Simulation summary

| Crystal | Space group | Theory | L* | Color coordinate a* | CIELAB b* | Chroma in the CIE L*a*b* colour space |
|---|---|---|---|---|---|---|
| Sr₂Y₂Sn₂S | I4/mmm, No. 139 | r2SCAN | 70 | 2 | -3 | 3 |
| Pd₁₂Ag₃Al | P4/mmm, No. 123 | r2SCAN | 84 | 0.00 | 3 | 3 |
| SrCaAuAl | Amm2, No. 38 | r2SCAN | 81 | 3 | 10 | 11 |
| ErReB₄ | Pbam, No. 55 | r2SCAN | 72 | -1 | 2 | 2 |
| Sr2Pt4ZnGa3 | P-4m2 | r2SCAN | 82 | -2 | 8 | 8 |
| Zr4Os2N | Fd-3m | r2SCAN | 80 | -2 | 4 | 5 |
| Hf3Zn4Ga2 | C2/m | r2SCAN | 75 | -1 | 6 | 6 |
| GdPd₂In | Fm-3m, No. 225 | r2SCAN | 70 | 13 | 22 | 25 |
| LiRh₂Be₂ | P4/mbm, No. 127 | r2SCAN | 74 | 3 | -1 | 3 |
| La2Pt4InGa3 | P-4m2 | r2SCAN | 77 | 1 | 10 | 10 |
| YMnCo₄ | F-43m, No. 216 | r2SCAN | 83 | 0.00 | 4 | 4 |
| niobium disulphide | R-3m, No. 166 | r²SCAN+rVV10 | 64 | 9 | 24 | 25 |
| MgZrIrPd | F-43m | r2SCAN | 70 | 7 | 0.00 | 7 |
| SrCuSn₂ | Cmcm, No. 63 | r2SCAN | 76 | -1 | 3 | 4 |
| Au₃Zn₄Ga | P4/mmm, No. 123 | r2SCAN | 89 | 0.00 | -1 | 1 |
| Mg₃ZrCu₄ | R-3m, No. 166 | r2SCAN | 82 | 0.00 | 1 | 1 |
| ScZr₂B₆ | P6/mmm, No. 191 | r2SCAN | 74 | -3 | 0.00 | 3 |
| PaCo₅P₂ | Immm, No. 71 | r2SCAN | 81 | -2 | 5 | 5 |
| Y₂IrZnC | P4/mmm, No. 123 | r2SCAN | 75 | 3 | 2 | 3 |
| TmFe₂B₂ | I4/mmm, No. 139 | r2SCAN | 78 | -2 | 4 | 4 |
| Sr₃Zn₄ | Immm, No. 71 | r2SCAN | 86 | 0.00 | 4 | 4 |
| YMg3Pt2 | C2/m | r2SCAN | 83 | -3 | 10 | 10 |
| ZrPd₉Cu₂ | P4/mmm, No. 123 | r2SCAN | 81 | -2 | 1 | 2 |
| YNiGe | Pnma | r2SCAN | 72 | 2 | 3 | 4 |
| TbCuIn | P-62m, No. 189 | r2SCAN | 77 | -1 | 3 | 4 |
| SrPt₄Sn₁₂ | Im-3, No. 204 | r2SCAN | 79 | -3 | -3 | 5 |
| Mg₃AlSn₂ | Cmmm, No. 65 | r2SCAN | 90 | 0.00 | 1 | 1 |
| CaYRu₂Si₂ | P4mm, No. 99 | r2SCAN | 74 | 0.00 | 11 | 11 |
| NbCu₃ | Pmmn, No. 59 | r2SCAN | 79 | -1 | 7 | 7 |
| TaNb₂Rh₃ | P4/mmm, No. 123 | r2SCAN | 83 | -2 | 1 | 3 |
| Ti₅Ge₂Sb₂ | Cmce, No. 64 | r2SCAN | 71 | 0.00 | -2 | 2 |
| LaPd₈Ga₄ | I4/mmm, No. 139 | r2SCAN | 79 | 2 | 1 | 2 |